free-standing Hf0.5Zr0.5O2 slab (parent phase: monoclinic P21/c, orientation: (-111), cation layers: 6), Hf and Zr in alternate planes, 2×1 cell, bare, doped with 2 La for Hf and 1 O vacancy per 88 Å² cell, dopants in the outermost cation layer; r2SCAN+rVV10 (remark: not checked against measurements; the k-mesh can miss a band edge); ionization potential (IP) at the face nearest the dopants: 6.00 eV; energy from the valence band maximum to the vacuum level at the far face: 6.84 eV; electron affinity of the surface near the dopants: 2.05 eV; electron affinity of the far surface: 2.89 eV; theoretical bandgap energy (counting any surface states): 3.95 eV
free-standing ZrO2 slab (parent phase: polar orthorhombic Pca21, orientation: (100), cation layers: 6), polar direction c, 3 O → 2 N exchanges at a density of 1 per 26 Å² on each side; HSE06 on r2SCAN+rVV10 geometries (remark: not checked against measurements; the k-mesh can miss a band edge); average ionization potential of the two surfaces: 7.46 eV; mean electron affinity of the two faces: 3.37 eV
free-standing Hf0.5Zr0.5O2 slab (parent phase: polar orthorhombic Pca21, orientation: (001), cation layers: 6), polar axis c, Hf and Zr in alternate planes, with 2 × (O added as a peroxide) on each face per 26 Å² cell, faces named by its polarization as cut; HSE06 on r2SCAN+rVV10 geometries (remark: not checked against measurements; the film left that phase as it relaxed, and what it became depends on the search; the k-mesh can miss a band edge); ionisation energy EI on the P+ side: 8.52 eV; EA (positive polar face): 3.96 eV
free-standing slab model of the (100) surface of polar orthorhombic Pmn2_1 HfO2 containing 8 cation layers, orientation given for a 3.4 × 5.1 × 3.8 Å bulk cell, each surface carrying 3 adsorbed H2O per 39 Å²; r2SCAN+rVV10 (remark: not checked against measurements; sensitive to the arrangement of H; the k-mesh can miss a band edge); average ionization potential of the two surfaces: 6.08 eV; mean electron affinity of the two faces: 1.57 eV; theoretical bandgap energy (counting any surface states): 4.51 eV